Computed values

| Compound | Space group | Theory | Result |
|---|---|---|---|
| CsGdSiS4 | P212121 | r²SCAN+rVV10 | Si rms displacement from equilibrium along a, ⟨u_a²⟩^(1/2), at 298 K 0.100 angstrom; rms displacement of Si along the b axis at 298 K 0.098 angstrom; u_rms,∥c(Si, 298 K) 0.108 angstrom; S rms displacement from equilibrium along a, ⟨u_a²⟩^(1/2), at 298 K 0.114 angstrom; rms displacement of S along the b axis at 298 K 0.113 angstrom; u_rms,∥c(S, 298 K) 0.115 angstrom |
| Sr2LaCu2GaO7 | Ima2 | r²SCAN | mean onsite force constant of the strontium atoms 112 N/m; mean onsite force constant of the lanthanum atoms 189 N/m; mean onsite force constant of the copper atoms 206 N/m; mean onsite force constant of the gallium atoms 356 N/m; mean onsite force constant of the oxygen atoms 155 N/m |